First-principles data

Formula & Case & Method & Remark & IAO atomic charge of silicon in the electronic ground state [e] \\
\hline
atomistic model 3 of SiO2 on the (001) surface of silicon & Si atom (bonded to 1 Cl at 2.07 Å and 3 Si at 2.30 to 2.37 Å; bonded to the added Cl; 0.9 Å into the Si from the interface) at a Si dangling bond (backed by three Si, a centre of the Pb family) with added Cl (charge 0; 0.2 Å into the Si from the interface) in a stack & HSE06 & one small model of the interface & 0.25 \\